At the r²SCAN+U level, O6PuRb2Tl3 (C2/m, no. 12) shows a net magnetic moment of 0.00 μB per atom.
At the DFT (r2SCAN) level, CoMoP (P-62m, no. 189) shows a net magnetic moment of 0.07 μB per atom.
At the r²SCAN+U+rVV10 level, Br8CsMoTl2 (P2/m, no. 10) shows a net magnetic moment of 0.00 μB per atom.
At the r²SCAN+rVV10 level, MnOSb (P4/nmm, no. 129) shows a net magnetic moment of 0.00 μB per atom.
According to DFT (r2SCAN), NiIr2 (P-3m1) has a net magnetic moment of 0.00 μB per atom.
According to r²SCAN+U+rVV10, Cl6MnTl3 (P-1, no. 2) has a net magnetic moment of 0.00 μB per atom.
According to DFT (r2SCAN), Ni2PtZn (I4/mmm, no. 139) has a net magnetic moment of 0.34 μB per atom.
According to r²SCAN+U, manganese dihydrogen diphosphate (C2/c, no. 15) has a net magnetic moment of 0.00 μB per atom.
According to r²SCAN+U+rVV10, Rb3TiCl4F2 (I4/mmm) has a net magnetic moment of 0.00 μB per atom.
According to DFT (r2SCAN), As4Cu2Mn2Sr3 (P-3m1, no. 164) has a net magnetic moment of 0.00 μB per atom.
According to DFT (r2SCAN), NiRu2V3 (Cmmm, no. 65) has a net magnetic moment of 0.00 μB per atom.
At the DFT (r2SCAN) level, AlFe8Y3 (R3m, no. 160) shows a net magnetic moment of 0.00 μB per atom.